First-principles data

Task: estimate the r²SCAN+rVV10 result for substitutional Zr on the Hf site (ZrHf) in Hf2Co6B (P4/mmm) (substituted fraction x = 1/8).
Answer: density of states within about 0.4 eV of the Fermi level 0.500 states/eV per atom, spin polarisation near the Fermi level -70.07 %, net spin moment of the cell 11.84 μB and largest spin moment on one atom 0.887 μB

Task: estimate the rMS-RPBEl result for Rb2RuCl4Br2 (I4/mmm).
Answer: magnetic moment 0.22 μB per atom

Task: estimate the r²SCAN+SOC result for a CuBiSF2(110) slab (Cmcm) (14.7 Å slab).
Answer: ionization energy 5.75 eV

Task: estimate the SCAN+rVV10 result for a neutral P self-interstitial (P_i) in La2Pd5P2 (P4/mmm) (36-atom supercell, elemental reference states) (remark: doubtful: it includes the strain energy of another functional's geometry).
Answer: formation energy -0.19 eV

Q: What does r2SCAN meta-GGA give for MgRh2Al (Fm-3m) (remark: doubtful)?
A: The density of states within about 0.4 eV of the Fermi level is 0.318 states/eV per atom.

Task: estimate the DFT (PBEsol) result for a Ru2IrCo(11-20) slab (P-6m2) (4.0 Å slab).
Answer: surface energy 3.36 J/m²

Task: estimate the HSE06 hybrid DFT result for a Pb4SnSTe4(010) slab (Cm) (4.6 Å slab).
Answer: calculated band gap 1.63 eV

Task: estimate the r2SCAN meta-GGA result for Cd3AlGa2Bi3Te3 (Cm).
Answer: volume 33.6 Å³ per atom

Q: What does DFT-LDA give for an Y3Cu4Zn2(010) slab (C2/m) (4.3 Å slab)?
A: The work function is 3.04 eV.

Task: estimate the HSE06 hybrid DFT result for ordered CaLaAl0.5Ga0.5S4 (Pm).
Answer: mean distance from Al to its 4 nearest neighbours 2.227 Å and mean distance from Ga to its 4 nearest neighbours 2.255 Å

Task: estimate the DFT (PBEsol) result for a neutral Si self-interstitial (Si_i) in ordered Sn0.0625Si0.9375 (P3m1) (in the silicon-rich limit, using a cell of 64 atoms) (remark: doubtful: a label or description may not fit the structure that was computed).
Answer: formation energy 1.68 eV

Q: What does DD-PBE0 give for substitutional As on the Sb site (AsSb) in Y3SbO7 (Cmcm) (substituted fraction x = 1/4)?
A: The calculated widest gap near the Fermi level is 5.720 eV and the calculated gap between filled and empty levels is 5.720 eV.